First-principles data

1. Ni(CO) adsorbed on Ni-terminated δ-Ni2Si(100) (axes b < a < c): rev-vdW-DF2 (remark: this method missed its lab check) energy of formation from Ni(s), CH4(g), H2O(g) and H2(g) 0.94 eV